DFT results

DD-PBE0 on HSE06 geometries predicts that the Br_O defect in monoclinic HfO2 in P21/c, monoclinic (charge +2, spin 1/2, on the O site with 3 Hf at a mean 2.08 Å, about C1 symmetry, nucleus: O with 3 Hf at 2.08 to 2.14 Å, 5.29 Å from the atom with the most spin) (remark: this charge is never the stable one) has an isotropic hyperfine parameter a for ¹⁷O of -5.18 MHz, an anisotropic ¹⁷O hyperfine coupling constant b (A∥ = a + 2b) of -3.94 MHz, a ¹⁷O quadrupole coupling constant of 2.23 MHz and a Voronoi atomic spin population ρ of 0.025 electrons.

HSE06 predicts that Cu_i-Zn_Al in α-Al2O3 in R-3c, rhombohedral (charge +1, spin 1/2, about C1 symmetry, nucleus: O with 4 Al at 1.93 to 2.08 Å and 1 Cu at 1.96 Å, 1.96 Å from the atom with the most spin) has an isotropic hyperfine parameter a for ¹⁷O of -33.0 MHz, an anisotropic ¹⁷O hyperfine coupling constant b (A∥ = a + 2b) of -14.3 MHz, a ¹⁷O quadrupole coupling constant of 2.33 MHz, an EFG asymmetry (Vxx − Vyy)/Vzz of 0.57, a Voronoi atomic spin population ρ of 0.074 electrons and a s contribution to the site's PAW-sphere spin magnetisation of 0.004 electrons.